Simulation summary

otherwise clean GaP(110) surface, reaction SiH3* → SiH2* + H* (decomposition of an adsorbed fragment; the group's H moves to a surface Ga atom that is two bonds from its site, and its Si atom bonds to a surface P atom that is three or more bonds from its site) at two bonded surface atoms (Ga-SiH3 and P-H), 1.25 nm² supercell
functional: transition-state theory on HSE06-D3(BJ)//r2SCAN+rVV10
remark: r2SCAN+rVV10 missed its lab check on barriers
log₁₀[k(400 °C)/s⁻¹] for the barrier-crossing step: 5.2
log₁₀[k(550 °C)/s⁻¹] for the barrier-crossing step: 6.3
log₁₀[k(700 °C)/s⁻¹] for the barrier-crossing step: 7.1

Ir(Me-amd)(CO) adsorbed on Si-terminated IrSi(011) (axes b < a < c) precovered with 15.3 Si per nm², 1.57 nm² cell, Me-amd: N,N'-dimethylacetamidinate
functional: rev-vdW-DF2
remark: the surface itself rearranges; the layer is metastable
q$_{ads}$ (Bader): -1.32 e
work function change upon adsorption, ΔΦ: -0.72 eV
wavenumber of the stiffest harmonic adsorbate mode: 3081 cm-1

alpha-Ga$_{2}$O$_{3}$, $\mathrm{W_{Ga}}$, charge state +3, free-carrier scattering neglected, defect concentration 1 × 10²⁰ cm⁻³
functional: r2SCAN + T-matrix and Boltzmann transport
remark: this method missed its lab check on dopants that give free carriers; the defect's scattering is probably a little low
⟨τ$_{ph}$-def⁻¹⟩ at 1.5 THz (IFC perturbation only): 3.9 ns⁻¹
⟨τ$_{ph}$-def⁻¹⟩ at 2 THz (IFC perturbation only): 16 ns⁻¹
⟨τ$_{ph}$-def⁻¹⟩ at 3 THz (IFC perturbation only): 130 ns⁻¹
⟨τ$_{ph}$-def⁻¹⟩ at 4 THz (IFC perturbation only): 120 ns⁻¹
⟨τ$_{ph}$-def⁻¹⟩ at 6 THz (IFC perturbation only): 120 ns⁻¹
⟨τ$_{ph}$-def⁻¹⟩ at 8 THz (IFC perturbation only): 150 ns⁻¹

amorphous MgSiO3, reaction Mg-O + H2 → Mg-H + H-O of one molecule with one Mg-O bond, at one 1.91 Å bond picked for a low transition state, with the attacked Mg bonded to 5 O, and the leaving O to 1 Si and 2 Mg at angles of 88° and 170° to the bond
functional: r2SCAN+rVV10
remark: a learned potential made the glass; other bonds change too
zero-point energy correction to the pre-reaction complex energy (relative to the free gas and the empty glass): 0.08 eV

formation of [WO(C6H4O2)(OH)(H2O)2] from [WO(OH)3(H2O)2] and C6H6O2 in aqueous solution with release of 2 H2O, ligand, in any protonation state: catecholate
functional: PBE0-D3(BJ)/SMD//B3LYP-D4 with no outer waters
remark: not checked against measurements, and ωB97M-V/SMD's mean absolute error on binding constants is 9.3 log units
decimal logarithm of the equilibrium constant K at 25 °C: 6.0

polar o-phase (Pca21) Hf$_{0.5}$Zr$_{0.5}$O$_{2}$ (111) layer between two grounded Ir (111) contacts, 6 cation planes thick, ordered alloy, fcc Ir strained to fit the film, abrupt single-domain model, polarization counted from cubic fluorite, with 1 O removed for each outermost cation at its top interface, polarized away from the top interface
functional: LDA on r2SCAN+rVV10 geometries
remark: not checked against measurements; includes any change in the interface's reconstruction
energy of the oxygen-poor interface relative to the stoichiometric one (uncorrected, chemical potential set by O$_{2}$ at 0 K): 3.63 eV per O removed

zinc-blende GaAs (space group F-43m), Sn on Ga's site next to Zn on Ga's site, in its lowest form at each charge
functional: DD-r2SCAN
Ω$_{rel}$ at q = 0: 10.2 Å³
min. slope of formation energy vs. (001) biaxial tensile strain across orientational variants of the defect, charge 0: -55 meV/%
maximum dE_f/dε over defect orientations for biaxial tensile strain in the (001) plane, charge state 0: -53 meV/%
minimum ∂E$_{form}$/∂ε over orientations, uniaxial tension along [110] with lateral relaxation, charge state 0: -28 meV/%
strain derivative of the defect formation energy for uniaxial stress along [110] (tensile strain positive), charge state 0, maximum over defect orientations: -26 meV/%

α-cristobalite SiO2(101) with 4.9 single silanols per nm², band of the bend of OH bonded to Ir and Si (one mode per cell) at the reacting site after the step O-H* + Ir(EtCp)(cod) → O-Ir(cod)* + EtCpH (cod = 1,5-cyclooctadiene), 1.6 nm² cell
functional: rev-vdW-DF2
remark: not checked against measurements; the product may have lower forms
out-of-plane IR intensity per cell: 70 km/mol

CoCl$_{2}$/SiHCl$_{3}$/H$_{2}$ thermal ALD of CoSi$_{2}$ (dosed in that order) on Co/Si-terminated CoSi$_{2}$(110), doses: 10 Pa for 2 s then 100 Pa for 10 s then 100 Pa for 10 s, with 5 s purges
functional: a mean-field microkinetic model on rev-vdW-DF2 (worse than guessing on published processes)
remark: this model missed its lab check; growth may be false or begin too cold, as the functionals may put it too far downhill; growth from the precursor alone may be false; some by-products' volatility is assumed; unlimited, CVD-like growth from an endless supply of gas, off the film's composition; the amount may depend on the film's assumed reach
net areal density of Co atoms added per cycle at 400 °C: 36 atoms/nm²
net areal density of Si atoms added per cycle at 400 °C: 36 atoms/nm²

gas-phase protolysis Co(tmeda)Cl2 + (CH3)2NNH2 → Co(CH3N(CH3)NH)(tmeda)Cl + HCl, tmeda: tetramethylethylenediamine
functional: collision-limit rate theory on ωB97M-V//ωB97X-D3(BJ)
remark: this method missed its lab check on rates; no saddle was found, and the real rate may be far lower
log10 of the upper-bound bimolecular rate constant in cm³/(molecule·s) at 100 °C (high-pressure limit): -27.3
log10 of the upper-bound bimolecular rate constant in cm³/(molecule·s) at 200 °C (high-pressure limit): -23.9
log10 of the upper-bound bimolecular rate constant in cm³/(molecule·s) at 300 °C (high-pressure limit): -21.7
log10 of the upper-bound bimolecular rate constant in cm³/(molecule·s) at 400 °C (high-pressure limit): -20.1

Se vacancy with added 2 F near the interface of amorphous Al2O3 on monolayer WSe2, 1L-WSe$_{2}$ side of interface 1, defect-interface separation 1.6 Å
functional: HSE06+D3(BJ)
remark: one site in one model; the passivant doesn't stay bonded at the defect; not checked against measurements
binding energy (positive if bound) relative to 2 separate atoms of interstitial F 0.1 Å into the amorphous Al2O3 (Fermi level at the CBM of monolayer WSe2): -0.64 eV

amorphous In-Ga-Zn-O (In:Ga:Zn = 3:1:2), O atom (bonded to 2 In, 1 Ga and 1 Zn; 3.71 Å from the defect) at an O vacancy with one H 2.3 Å away (charge -1; as H on metal; the missing O was bonded to 3 In and 1 Ga; the metals nearest to the vacant site are Ga at 1.8 Å, In at 2.1 Å, In at 2.3 Å, In at 2.7 Å and Zn at 3.0 Å)
functional: r²SCAN
remark: not checked against measurements; a learned potential made the glass; the structure isn't a minimum in HSE06; it may ionize in a larger cell; metals trap two of the electrons, and in HSE06 such forms are almost never as stable as charge +1; without the cell's charged background, about 0.2 eV higher per unit of positive charge; with the core hole its sign may differ
initial-state oxygen 1s core-electron binding energy minus its mean value in the film without defects: 0.28 eV
initial-state O 1s core-level shift (CLS) from the same atom's binding energy in the pristine structure: -0.07 eV

chlorine-assisted abstraction H$_{2}$O* + Cl* → HCl* + OH* on Ru(0001) precovered with 5.9 Cl per nm², surface cell area 1.02 nm²
functional: optB88-vdW//rev-vdW-DF2
remark: the same calculation in rev-vdW-DF2 missed its lab check on clean surfaces' barriers; the clean surface's value is doubtful
TS energy shift, covered minus clean surface, gas-referenced: 0.31 eV

SiO2 on Si(001) (model 3), Si dangling bond (backed by three Si, a centre of the Pb family) with added S near the interface, 0.9 Å into the Si from interface 1
functional: HISS
remark: one site in one model; the site was built around H, so may be tight; a lower structure may be missing; the passivant also bonds to other atoms; its rebonding leaves an atom further out short of a bond; not checked against measurements
energy gain on capture of a free S atom (positive if bound) without change of the charge state +1: 4.26 eV
energy gain on capture of a free S atom (positive if bound) without change of the charge state 0: 3.98 eV
energy gain on capture of a free S atom (positive if bound) without change of the charge state -1: 3.66 eV
dissociation energy to release a free S atom with the Fermi level at the VBM of Si (positive if bound): 4.26 eV
energy required to remove S as a free atom with E$_{F}$ at the center of the Si bandgap: 3.98 eV
sulfur binding energy referenced to the free atom for a Fermi level at the silicon conduction band edge (positive when bound): 3.76 eV

(V_S + Cl) near the interface of monolayer MoS$_{2}$ with an overlying amorphous Al$_{2}$O$_{3}$ film, 1L-MoS$_{2}$ side of interface 1, defect-interface separation 1.5 Å
functional: TASK
remark: one site in one model; the same calculation in HSE06 missed its lab check
energy separation from the monolayer MoS$_{2}$ VBM up to the (+1/0) transition level: 1.63 eV

gaseous PtCp2⁻, doublet, rearranged, anion of: bis(cyclopentadienyl)platinum
functional: ωB97X-D3(BJ)
stockholder (Hirshfeld) charge on Pt: 0.20 e
unpaired spin population on platinum from Hirshfeld analysis: 0.52

F-segregated Cu(111)/Ti(0001) coincidence interface, one solute atom per 0.66 nm², with Ti strained -0.6% and -0.6% to fit a 4:3 surface-cell match at 30° rotation
functional: PBEsol
remark: the same calculation in r2SCAN missed its lab check; an idealized interface, with no sites tried inside the Ti; the conductor would break within itself first
Rice-Wang strengthening energy per solute atom (positive = strengthening, negative = embrittling), solute remaining on the Ti surface: -2.57 eV

amorphous oxide of In and Ga in the atomic ratio 1:2, O atom (bonded to 3 In and 1 Ga; 2.27 Å from the defect) at an O vacancy holding one H (charge -1; as H on metal; the missing O was bonded to 3 In and 1 Ga; nearest metals Ga at 1.8 Å, In at 2.2 Å, In at 2.4 Å, In at 2.7 Å and Ga at 2.8 Å)
functional: LAK on r2SCAN geometries
remark: such values missed their lab check; a learned potential made the glass; metals trap two of the electrons, and in HSE06 such forms are almost never as stable as charge +1; includes a lasting rearrangement of the glass
¹⁷O C_Q: 2.57 MHz

CoAl (space group Pm-3m), stretched along [211], otherwise unconstrained
functional: r²SCAN
remark: run without spin, though a magnetic state lies lower at the highest stress
strain energy at 1% tensile strain: 1.1 meV/atom
strain energy at 2.5% tensile strain: 6.9 meV/atom
strain energy at 5% tensile strain: 26.0 meV/atom
strain energy at 7.5% tensile strain: 54.1 meV/atom
strain energy at 10% tensile strain: 89.1 meV/atom
strain energy at 12.5% tensile strain: 129.0 meV/atom

zinc-blende ZnS, $\mathrm{F_{i}}$, Δμ$_{i}$ = 0 for all elements, relative to the elemental phases
functional: r2SCAN with HSE06 band edges
remark: a lower state may be missing; not checked against measurements
formation energy ΔE$_{f}$ with the Fermi level at the center of the bandgap: -1.91 eV
lowest-formation-energy charge state at midgap: -1 e

O interstitial near the interfaces of Hf$_{0.5}$Zr$_{0.5}$O$_{2}$ on SiO$_{2}$ on Si(001), 1.5 Å into the amorphous SiO2 from interface 3, the second interface of SiO2 with Hf0.5Zr0.5O2, bonded to 1 O + 1 Si at charge 0, bonded to 2 Si at charge -2
functional: TASK
remark: one site in one model; shallow levels aren't counted
stable charge state throughout the Si band gap: -2 e

bare AlN(10-10), reaction N2H4(g) → NH2* + NH2* (dissociative adsorption; NH2 goes to the Al atom and NH2 to the N atom) at two top atoms that face each other across a trough (bare Al and bare N), 1.23 nm² supercell
functional: transition-state theory on r2SCAN+rVV10
remark: this method missed its lab check on barriers
log10 of the barrier-crossing rate in s⁻¹ per vacant site from the gas phase at 1100 °C and 1 Torr: 3.5
log10 of the barrier-crossing rate in s⁻¹ per vacant site from the gas phase at 1350 °C and 1 Torr: 3.6
log10 of the barrier-crossing rate in s⁻¹ per vacant site from the gas phase at 1600 °C and 1 Torr: 3.6
common logarithm of the rate coefficient in s⁻¹ for reaction from the adsorbed state at T = 1100 °C: 6.0
common logarithm of the rate coefficient in s⁻¹ for reaction from the adsorbed state at T = 1350 °C: 7.4
common logarithm of the rate coefficient in s⁻¹ for reaction from the adsorbed state at T = 1600 °C: 8.5

InGaAs2, recoiling Ga atom, CuAu-ordered zinc blende structure, bonded to 4 As, 144-atom cell at 0 K, kicked about 3° off [100], 51° from pointing at a bonded neighbour, on a line that passes 1.9 Å from the As atom 4.5 Å ahead, one trajectory after a recoil of 17.2 eV
functional: r2SCAN molecular dynamics
distance between the recoiling atom and its original site 650.26 fs into the recoil: 5.68 angstrom

baddeleyite-type HfO$_{2}$, $\mathrm{La_{Hf}}$-$\mathrm{Ta_{Hf}}$ pair, charge +1, spin 1/2, about C1 symmetry, nucleus: Hf with 7 O at 2.00 to 2.42 Å, 2.09 Å from the atom with the most spin
functional: r2SCAN on HSE06 geometries
remark: the isotropic part lacks core polarization
isotropic hyperfine coupling constant of ¹⁷⁷Hf: -21.0 MHz
¹⁷⁷Hf anisotropic hyperfine parameter b (A∥ = a + 2b): -1.00 MHz